Compound	Symmetry	System	Theory	Remark	Result
ZrOsTe	F-43m	(110) surface	r²SCAN	-	WF 3.72 eV
Ga2N4SnZn	Pc	-	HSE06	-	theoretical direct band gap 2.18 eV
LiN3Ta2	P3_112	-	PBEsol	-	D_calc 11.63 g cm⁻³; formation energy with respect to competing phases 18 meV per atom; total DOS at the Fermi energy 0.19 per eV per atom
Ca3LaH9	Cm	-	r²SCAN	-	theoretical direct band gap 1.64 eV
O6Sn5	Cc	-	r²SCAN	-	D_calc 5.56 g cm⁻³; formation energy with respect to competing phases 33 meV per atom; cohesion energy 4.53 eV/atom
LaMnSi(101)	Pnma	-	RPBE	-	RPBE molecular adsorption energy of N2 -1.46 eV
N8NaTi7	Fm-3m	-	r²SCAN	-	K_0 269 GPa
N2SnZn	Pmc2_1	-	r²SCAN	-	D_calc 6.55 g cm⁻³; formation energy with respect to competing phases -70 meV per atom; cohesion energy 3.67 eV/atom
Ni3ZnC	Pm-3m	-	r²SCAN	-	D_calc 8.10 g cm⁻³; formation energy with respect to competing phases 108 meV per atom; cohesion energy 4.66 eV/atom; total DOS at the Fermi energy 0.89 per eV per atom
Ag7Bi8F32Tl(101)	P4/mmm	-	r²SCAN	-	surface formation energy 0.32 J/m²
Na5WSbSe8	P-4	(210) surface	r2SCAN+rVV10	-	surface formation energy 0.63 J/m²
Al2NNd3O7Sr	Amm2	-	r²SCAN	4f levels left out	theoretical band gap 2.05 eV
CaLi2Sn2Te4	R-3m	-	r²SCAN	-	theoretical band gap 1.40 eV
Co2Ni9O12(111)	C2/m	-	r2SCAN+U	-	surface formation energy 1.81 J/m²
BaO4Re	Cmcm	-	r²SCAN	-	shear modulus μ 58 GPa; modulus of elasticity 146 GPa
L12 YPt3	Pm-3m	(110) surface	r²SCAN	-	WF 4.26 eV
CsInO2	I-42d	-	HSE06	-	net magnetization 0.00 μB per atom
C5Hf3OTi3	Cm	-	r²SCAN	-	K_0 230 GPa
C2PaTa	R-3m	neutral carbon vacancy (V_C)	r²SCAN	-	change in total cell magnetization due to one vacancy 0.75 μ_B
Ba16AgHf3O24	P-1	(10-1) surface	r²SCAN	-	surface formation energy 0.70 J/m²
Sr3SiO5	P4/ncc	-	r²SCAN	-	K_0 63 GPa
Cs2BeSiTe2Se2	C2	-	r²SCAN	-	theoretical band gap 2.24 eV
PdRe2Ta5	P4/mmm	-	r²SCAN	-	atomic volume 16.6 Å³/atom
Ca10As2S7	P21/c	-	r²SCAN	-	atomic volume 24.6 Å³/atom